| crystal | case | method | remark | log10 r (r in s⁻¹ per free site), from the gas phase at 1 Torr and 100 °C | log10 r (r in s⁻¹ per free site), from the gas phase at 1 Torr and 200 °C | log10 r (r in s⁻¹ per free site), from the gas phase at 1 Torr and 300 °C | log10 r (r in s⁻¹ per free site), from the gas phase at 1 Torr and 400 °C |
|---|---|---|---|---|---|---|---|
| Si(100)-(2×1)-H with singly H-terminated dimer atoms | reaction Si-H* + MoOCl4 → Si-MoOCl3* + HCl (ligand exchange on a hydrogen-ended surface), periodic surface cell, 1.18 nm² | transition-state theory on RPBE//r2SCAN+rVV10 | not checked against measurements; a higher saddle may lie on the way; the path was followed in a higher electronic state | -22.1 | -17.3 | -14.1 | -11.8 |